Computed values

pristine W(110), reaction Ru(tmm)(CO)3 → C7H5O3Ru* + H* (by C-H scission; Ru(tmm)(CO)3 = tricarbonyl(trimethylenemethane)ruthenium) at a full inhibitor layer of aniline (bound by aniline → C6H6N* + ½ H2; 2.0 per nm²), less one molecule per cell,, 1.48 nm² supercell by r2SCAN+rVV10 (remark: not checked against measurements) -> transition-state level, with the zero of energy at the separated reactants -5.77 eV, transition-state energy relative to the adsorbed state 0.38 eV, inhibitor-induced shift in transition-state energy (inhibited minus uninhibited surface, each at its best site) 0.01 eV, ΔE_rxn (separated reactants → adsorbed products) -6.82 eV